DFT results

Formula & Symmetry & Functional & Remark & Energy of mixing from AsSCl and AsSeCl in the P21/m structure [meV/atom] \\
\hline
As2SeSCl2 & Pm & SevenNet-0+D3(BJ) (machine-learned potential) & doubtful: the cell and its end members may not have kept one structure & 4.915 \\